Calculated properties

r2SCAN+rVV10 predicts that polar orthorhombic (Pca21) ZrO2 with Al on 3.12% of the cation sites and Ta on 3.12% of the cation sites (stress-free, one quasi-random Zr30AlTaO64 cell) has a mean Bader charge of Al of 2.60 e, a mean Bader charge of Zr of 2.69 e, a mean Bader charge of Ta of 3.04 e and a mean Bader charge of O of -1.35 e.